amorphous phase of InGaZnO4 (270 K/ps quench), O atom (bonded to 3 Ga; 3.40 Å from the defect) at interstitial H (charge -1; as H on metal; nearest metals Ga at 1.6 Å, Zn at 2.5 Å, Zn at 2.8 Å, Ga at 3.1 Å and Ga at 3.2 Å) | LAK on r²SCAN geometries (remark: such values missed their lab check; a learned potential made the glass; usually not the lowest form at this charge) | ¹⁷O quadrupolar coupling constant C_Q 6.05 MHz
a-InGaZnO (In:Ga:Zn = 2:2:1), O atom (bonded to 1 In and 2 Ga; 2.80 Å from the defect) at interstitial H (charge -1; as H on metal; nearest metals In at 1.9 Å, In at 2.0 Å, Ga at 2.8 Å, Ga at 3.0 Å and In at 3.3 Å) | LAK on r²SCAN geometries (remark: such values missed their lab check; a learned potential made the glass; usually not the lowest form at this charge) | ¹⁷O quadrupolar coupling constant C_Q 4.59 MHz
amorphous In-Ga-Zn oxide (In:Ga:Zn = 1:1:2), O atom (bonded to 2 In and 2 Zn; 3.86 Å from the defect) at interstitial H (charge -1; as H on metal; nearest metals Zn at 1.7 Å, In at 1.9 Å, Zn at 3.2 Å, Ga at 3.3 Å and Ga at 3.3 Å) | r²SCAN (remark: such values missed their lab check; a learned potential made the glass; usually not the lowest form at this charge) | ¹⁷O quadrupolar coupling constant C_Q 3.12 MHz | η_Q 0.08
a-InGaZnO (In:Ga:Zn = 1:3:2), O atom (bonded to 2 Ga and 1 Zn at 1.83 to 1.94 Å), no defects, quench #2 | r²SCAN with semicore states (remark: such values missed their lab check; a learned potential made the glass) | ¹⁷O quadrupolar coupling constant C_Q 5.04 MHz
amorphous In-Ga-O with In:Ga = 1:5, O atom (bonded to 2 In and 2 Ga; 3.91 Å from the defect) at interstitial H (charge -1; as H on metal; nearest metals Ga at 1.5 Å, Ga at 2.5 Å, In at 2.5 Å, Ga at 3.0 Å and Ga at 3.2 Å) | r²SCAN (remark: such values missed their lab check; a learned potential made the glass; usually not the lowest form at this charge; includes a lasting rearrangement of the glass; the sign means little, as η is near 1) | ¹⁷O quadrupolar coupling constant C_Q 3.43 MHz | η_Q 0.97